First-principles data

PbCd3Se4 in Pm-3m, cubic / optB88-vdW (remark: doubtful: the cell and its end members may not have kept one structure) / energy of mixing from PbSe and CdSe in the Fm-3m structure 44.24 meV/atom